| formula | functional | result |
|---|---|---|
| ZrB₂/AlN(101̄0) interface | DFT-r2SCAN | interface energy 3.32 J/m² |
| ScAg₄/ZnO(0001̄) interface | DFT-r2SCAN | interface energy -1.57 J/m² |
| ZrMo2 on GaN(0001) | DFT-r2SCAN | interface energy -1.33 J/m² |
| AuCu/Si(110) interface | DFT-r2SCAN | interface energy 0.71 J/m² |
| LaRh3 on 6H-SiC(000-1) | DFT-r2SCAN | interface energy 0.40 J/m² |
| Sm on GaN(000-1) | DFT-r2SCAN | interface energy -2.30 J/m² |
| Mo₂S₃/Si(110) interface | DFT-r2SCAN | interface energy 0.13 J/m² |
| Ir₂Si/Si(111) interface, with P segregated at the interface | DFT-r2SCAN | interface energy -0.23 J/m² |
| WN on 3C-SiC(001) | DFT-r2SCAN | interface energy 0.08 J/m² |
| Nb₃Sn/AlGaN₂(0001̄) interface | DFT-r2SCAN | interface energy 0.58 J/m² |
| NbO/Si(110) interface | DFT-r2SCAN | interface energy -0.16 J/m² |
| TaPd₂/4H-SiC(0001̄) interface | DFT-r2SCAN | interface energy 1.42 J/m² |
| Au₅Sn/ZnO(0001̄) interface | DFT-r2SCAN | interface energy 0.49 J/m² |
| Co₂Si/AlP(001) interface | DFT-r2SCAN | interface energy 1.66 J/m² |
| Pt₅Ga₃/GaN(0001) interface | DFT-r2SCAN | interface energy 1.09 J/m² |
| VPt/H-terminated diamond(100) interface | DFT-r2SCAN | interface energy 2.52 J/m² |
| Bi/BAs(001) interface | DFT-r2SCAN | interface energy 0.67 J/m² |
| Zr₅Si₃/Si(110) interface, with F segregated at the interface | DFT-r2SCAN | interface energy -0.58 J/m² |
| NiP on GaAs(001) | DFT-r2SCAN | interface energy 1.26 J/m² |
| PtZn/β-Ga₂O₃(2̄01) interface | DFT-r2SCAN | interface energy 1.55 J/m² |
| Cr₃Ga/GaN(0001̄) interface | DFT-r2SCAN | interface energy 2.41 J/m² |
| Ag–Co bimetal interface | DFT-r2SCAN | interface energy 1.13 J/m²; work of separation 2.185 J/m² |
| CaSn₃/InP(100) interface | DFT-r2SCAN | interface energy -0.01 J/m² |
| OsB2 on GaN(000-1) | DFT-r2SCAN | interface energy 2.11 J/m² |
| Rh₂Si/diamond(110) interface | DFT-r2SCAN | interface energy 4.34 J/m² |
| CoAl on CdTe(001) | DFT-r2SCAN | interface energy 1.15 J/m² |
| NbRh₃/diamond(100) interface | DFT-r2SCAN | interface energy 4.29 J/m² |
| ErPt2 on CdZnTe2(110) | DFT-r2SCAN | interface energy 0.26 J/m² |
| LaPd₅/InAlP₂(110) interface | DFT-r2SCAN | interface energy -0.21 J/m² |
| LaRu₂/Ge(110) interface | DFT-r2SCAN | interface energy -1.79 J/m² |
| YSi on InP(001) | DFT-r2SCAN | interface energy -0.34 J/m² |
| Ti₃Pd₅/diamond(111) interface | DFT-r2SCAN | interface energy 2.40 J/m² |